| Compound | Case | Method | Remark | Result |
|---|---|---|---|---|
| amorphous In-Ga-Zn oxide (In:Ga:Zn = 2:1:3) | Zn atom (neighbours O at 1.89, 1.91 and 1.99 Å; H at 1.81 Å; nearest metal Ga at 2.96 Å; 1.8 Å from the defect) at an O vacancy holding one H (charge +1; as H on metal; the missing O was bonded to 2 In and 2 Zn; nearest metals Zn at 2.0 Å, In at 2.1 Å, In at 2.4 Å, Zn at 2.5 Å and Zn at 3.5 Å) | r2SCAN meta-GGA | such values missed their lab check; a learned potential made the glass | ⁶⁷Zn NQCC (C_Q) 29.3 MHz; electric-field-gradient (EFG) asymmetry η 0.83 |
| amorphous InZnO_x (In/Zn = 2/1) | Zn atom (bonded to 5 O; 3.45 Å from the defect) at interstitial H (charge -1; as a hydroxyl; nearest metals In at 2.4 Å, In at 2.5 Å, In at 2.6 Å, Zn at 2.6 Å and In at 2.9 Å) | LAK on r²SCAN geometries | such values missed their lab check; a learned potential made the glass; the structure isn't a minimum in HSE06; it may ionize in a larger cell; metals trap two of the electrons, and in HSE06 such forms are almost never as stable as charge +1; includes a lasting rearrangement of the glass; the sign means little, as η is near 1 | ⁶⁷Zn NQCC (C_Q) -9.6 MHz |
| amorphous GaZnO_x (Ga/Zn = 1/5) | Zn atom (bonded to 4 O at 1.89 to 1.99 Å), quenched structure 4, no defects | HSE06 on r²SCAN geometries | such values missed their lab check; a learned potential made the glass; the sign means little, as η is near 1 | ⁶⁷Zn NQCC (C_Q) -17.8 MHz |
| amorphous GaZnO_x (Ga/Zn = 2/1) | Zn atom (with a share of the trapped electrons; neighbours O at 1.95, 1.96 and 2.04 Å; nearest metal Ga at 2.33 Å; 3.9 Å from the defect) at interstitial H (charge -1; as a hydroxyl; nearest metals Zn at 2.3 Å, Ga at 2.4 Å, Zn at 2.9 Å, Ga at 2.9 Å and Ga at 3.1 Å) | r2SCAN meta-GGA | such values missed their lab check; a learned potential made the glass; metals trap two of the electrons; includes a lasting rearrangement of the glass | ⁶⁷Zn NQCC (C_Q) 20.5 MHz; electric-field-gradient (EFG) asymmetry η 0.21 |
| amorphous In-Ga-Zn oxide (In:Ga:Zn = 2:1:2) | Zn atom (bonded to 5 O at 1.93 to 2.14 Å), defect-free, quenched sample 5 | HSE06 on r²SCAN geometries | such values missed their lab check; a learned potential made the glass | ⁶⁷Zn NQCC (C_Q) -12.5 MHz |
| non-crystalline In–Ga–Zn oxide with [In]:[Ga]:[Zn] = 1:1:4 | Zn atom (bonded to 4 O; 3.24 Å from the defect) at an O vacancy holding two H (charge +2; as one H on metal and a hydroxyl; the missing O was bonded to 2 In and 2 Zn; nearest metals In at 1.9 Å, Zn at 2.1 Å, Zn at 2.2 Å, Ga at 3.1 Å and In at 3.2 Å) | LAK on r²SCAN geometries | such values missed their lab check; a learned potential made the glass | ⁶⁷Zn NQCC (C_Q) 40.0 MHz |
| amorphous InZnO_x (In/Zn = 1/3) | Zn atom (bonded to 4 O; 2.08 Å from the defect) at an O vacancy with one H 3.5 Å away (charge -1; as H on metal; the missing O was bonded to 1 In and 3 Zn; the metals nearest to the vacant site are Zn at 1.5 Å, Zn at 2.0 Å, Zn at 2.1 Å, In at 2.1 Å and In at 3.5 Å) | HSE06 on r²SCAN geometries | such values missed their lab check; a learned potential made the glass; it may ionize in a larger cell; metals trap two of the electrons, and in HSE06 such forms are almost never as stable as charge +1; the sign means little, as η is near 1 | ⁶⁷Zn NQCC (C_Q) -30.9 MHz |
| melt-quenched amorphous InGaZnO$_4$ (quench rate 3 K/ps) | Zn atom (bonded to 5 O; 3.58 Å from the defect) at an O vacancy holding one H (charge -1; as H on metal; the missing O was bonded to 2 In and 2 Zn; nearest metals In at 1.7 Å, Zn at 1.9 Å, In at 2.1 Å, Zn at 2.4 Å and Ga at 3.4 Å) | LAK on r²SCAN geometries | such values missed their lab check; a learned potential made the glass; it may ionize in a larger cell; metals trap two of the electrons, and in HSE06 such forms are almost never as stable as charge +1 | ⁶⁷Zn NQCC (C_Q) -16.6 MHz |
| amorphous InZnO_x (In/Zn = 1/5) | Zn atom (bonded to 4 O; 3.51 Å from the defect) at interstitial H (charge +1; as a hydroxyl; nearest metals Zn at 2.3 Å, Zn at 2.4 Å, Zn at 2.5 Å, Zn at 2.5 Å and Zn at 2.8 Å) | HSE06 on r²SCAN geometries | such values missed their lab check; a learned potential made the glass | ⁶⁷Zn NQCC (C_Q) 38.2 MHz |
| amorphous In-Ga-Zn oxide (In:Ga:Zn = 3:2:1) | Zn atom (bonded to 4 O; 2.64 Å from the defect) at interstitial H (charge -1; as a hydroxyl; nearest metals In at 2.6 Å, Zn at 2.6 Å, In at 2.7 Å, Ga at 2.8 Å and Ga at 3.0 Å) | HSE06 on r²SCAN geometries | such values missed their lab check; a learned potential made the glass; it may ionize in a larger cell; metals trap two of the electrons, and in HSE06 such forms are almost never as stable as charge +1 | ⁶⁷Zn NQCC (C_Q) 28.8 MHz |
| amorphous InZnO_x (In/Zn = 1/1) | Zn atom (bonded to 3 O and 1 H; to 4 O without the defect; 1.71 Å from the defect) at an O vacancy holding one H (charge +1; as H on metal; the missing O was bonded to 1 In and 2 Zn; nearest metals Zn at 1.8 Å, Zn at 1.9 Å, In at 2.4 Å, In at 3.4 Å and Zn at 3.5 Å) | HSE06 on r²SCAN geometries | such values missed their lab check; a learned potential made the glass | ⁶⁷Zn NQCC (C_Q) -17.1 MHz |
| non-crystalline In–Ga–Zn oxide with [In]:[Ga]:[Zn] = 2:3:1 | Zn atom (bonded to 4 O; 3.58 Å from the defect) at an O vacancy holding one H (charge +1; as H on metal; the missing O was bonded to 2 In and 2 Ga; nearest metals Ga at 1.9 Å, In at 2.3 Å, Ga at 2.5 Å, In at 2.8 Å and Ga at 3.6 Å) | LAK on r²SCAN geometries | such values missed their lab check; a learned potential made the glass | ⁶⁷Zn NQCC (C_Q) 32.2 MHz |